Ca₂H₃Br (P3̄m1, no. 164), +1.6% uniaxial strain along [0001]
functional: PET-OMat-S (machine-learned potential)
energy relative to the unstrained cell: 1.037 meV/atom
uniaxial stress, positive in tension: 1.391 GPa

Mg₁₄Si₅O₂₄ (Pbam, no. 55), +2% biaxial strain in the (001) plane, other dimensions held
functional: PBEsol
energy relative to the unstrained cell: 8.669 meV/atom
mean in-plane stress, positive in tension: 6.760 GPa

hexagonal WSi2 (P6222), +1.6% uniaxial strain along [1-100], other dimensions held
functional: PBEsol
energy relative to the unstrained cell: 4.518 meV/atom
uniaxial stress, positive in tension: 6.679 GPa

Bi₃As₅Te₆ (Pm, no. 6), +2% biaxial strain in the (001) plane
functional: N12
energy relative to the unstrained cell: 4.114 meV/atom
mean in-plane stress, positive in tension: 1.150 GPa

CaMgSb (I4/mmm), -1% uniaxial strain along [001]
functional: PET-OMat-S (machine-learned potential)
energy relative to the unstrained cell: 0.748 meV/atom
uniaxial stress, positive in tension: -0.884 GPa

MoGe₂ (P6₂22, no. 180), -0.75% biaxial strain in the (0001) plane
functional: r²SCAN
energy relative to the unstrained cell: 1.681 meV/atom
mean in-plane stress, positive in tension: -2.445 GPa

W₂SO₅ (P4mm, no. 99), +2.4% shear strain between [001] and [110]
functional: PBEsol
remark: doubtful: it relaxed to a cell whose proportions differ from the given one's by over 8%
energy relative to the unstrained cell: 0.256 meV/atom
shear stress: 0.190 GPa

InAl₃As₂P₂ (P3m1, no. 156), -1% uniaxial strain along [11-20]
functional: GFN1-xTB (tight binding)
energy relative to the unstrained cell: 0.526 meV/atom
uniaxial stress, positive in tension: -0.758 GPa

ZrPtS₄ (P2/m, no. 10), +0.5% uniaxial strain along [001]
functional: PET-OMat-S+D3(BJ) (machine-learned potential)
energy relative to the unstrained cell: 0.132 meV/atom
uniaxial stress, positive in tension: 0.422 GPa

RePd₅ (Cmmm, no. 65), -2.4% biaxial strain in the (001) plane
functional: PET-OMat-S (machine-learned potential)
energy relative to the unstrained cell: 14.81 meV/atom
mean in-plane stress, positive in tension: -6.749 GPa

Y₃ScO₆ (R3, no. 146), -1.6% uniaxial strain along [0001]
functional: PET-OMAD-S (machine-learned potential)
energy relative to the unstrained cell: 1.430 meV/atom
uniaxial stress, positive in tension: -2.125 GPa

In₆PAs₅ (C222, no. 21), +3% biaxial strain in the (100) plane
functional: SOGGA11
energy relative to the unstrained cell: 7.375 meV/atom
mean in-plane stress, positive in tension: 1.412 GPa

Ru₉Ni (P6̄m2, no. 187), -3.6% biaxial strain in the (0001) plane
functional: PBEsol
energy relative to the unstrained cell: 86.00 meV/atom
mean in-plane stress, positive in tension: -31.05 GPa

MnP-type VS, +1.6% uniaxial strain along [100]
functional: SevenNet-l3i5 (machine-learned potential)
energy relative to the unstrained cell: 1.430 meV/atom
uniaxial stress, positive in tension: 2.131 GPa

LaZnSi₂ (P2₁/m, no. 11), +0.75% uniaxial strain along [100]
functional: PET-OMat-S (machine-learned potential)
energy relative to the unstrained cell: 0.320 meV/atom
uniaxial stress, positive in tension: 0.766 GPa

Pt₅InGe (P4/mmm, no. 123), +1.5% biaxial strain in the (001) plane, other dimensions held
functional: MACE-MPA-0 (machine-learned potential)
energy relative to the unstrained cell: 9.343 meV/atom
mean in-plane stress, positive in tension: 5.763 GPa

Ti₄NbCo₅ (P4/mmm, no. 123), -2.4% biaxial strain in the (100) plane
functional: SevenNet-0 (machine-learned potential)
energy relative to the unstrained cell: 2.175 meV/atom
mean in-plane stress, positive in tension: -1.209 GPa

Cd₂Hg₂S₃Se (Pm, no. 6), -1.5% biaxial strain in the (010) plane
functional: Stillinger-Weber (force field)
energy relative to the unstrained cell: 4.217 meV/atom
mean in-plane stress, positive in tension: -1.769 GPa

Hf₂VIn (P4/mmm, no. 123), +1% biaxial strain in the (001) plane, other dimensions held
functional: MACE-MPA-0 (machine-learned potential)
energy relative to the unstrained cell: 3.026 meV/atom
mean in-plane stress, positive in tension: 2.388 GPa

B20 CoSi, +3% biaxial strain in the (110) plane
functional: PBEsol
energy relative to the unstrained cell: 24.53 meV/atom
mean in-plane stress, positive in tension: 11.87 GPa

SnPb₄Se₅ (R3̄m, no. 166), +2.4% uniaxial strain along [1-100]
functional: PET-MAD-S 1.6 (machine-learned potential)
energy relative to the unstrained cell: 2.084 meV/atom
uniaxial stress, positive in tension: 1.006 GPa

FeNi₇B₄ (Cmm2, no. 35), +3% shear strain between [001] and [010]
functional: PET-OMat-S (machine-learned potential)
energy relative to the unstrained cell: 2.266 meV/atom
shear stress: 2.749 GPa

PbTe (P63/mmc), -2% uniaxial strain along [0001]
functional: PBEsol
energy relative to the unstrained cell: 1.743 meV/atom
uniaxial stress, positive in tension: -0.798 GPa

MgPb₃Se₂Te₂ (R3m, no. 160), -1% biaxial strain in the (10-10) plane
functional: PET-OMat-S (machine-learned potential)
energy relative to the unstrained cell: 1.106 meV/atom
mean in-plane stress, positive in tension: -0.610 GPa

Hg₅SSeTe₃ (R3m, no. 160), +1.6% biaxial strain in the (0001) plane
functional: SOGGA
energy relative to the unstrained cell: 3.790 meV/atom
mean in-plane stress, positive in tension: 1.220 GPa

Sr₂SiGeH₁₂ (R3̄m, no. 166), +2.4% biaxial strain in the (0001) plane, other dimensions held
functional: PBEsol
energy relative to the unstrained cell: 2.900 meV/atom
mean in-plane stress, positive in tension: 2.128 GPa

MgLa₂SiO₆ (R3̄, no. 148), -3.6% biaxial strain in the (0001) plane
functional: PBEsol
energy relative to the unstrained cell: 35.67 meV/atom
mean in-plane stress, positive in tension: -14.99 GPa

Al₂Ti₂O₇ (C2/c, no. 15), +1.5% uniaxial strain along [001]
functional: rigid-ion Morse (force field)
energy relative to the unstrained cell: 1.277 meV/atom
uniaxial stress, positive in tension: 2.335 GPa

scheelite-type NaO₄I (I4₁/a, no. 88), -0.5% biaxial strain in the (001) plane
functional: PBEsol
energy relative to the unstrained cell: 0.267 meV/atom
mean in-plane stress, positive in tension: -0.325 GPa

CrGa (Pm3̄m, no. 221), +0.8% uniaxial strain along [111]
functional: MACE-MPA-0 (machine-learned potential)
energy relative to the unstrained cell: 0.514 meV/atom
uniaxial stress, positive in tension: 1.400 GPa

In₂B₄PSb₅ (P3m1, no. 156), -1.5% biaxial strain in the (0001) plane
functional: rev-vdW-DF2
remark: doubtful
energy relative to the unstrained cell: 1.993 meV/atom

Zr3InN (Pm-3m), -3% uniaxial strain along [001], other dimensions held
functional: PBEsol
remark: doubtful
energy relative to the unstrained cell: 8.838 meV/atom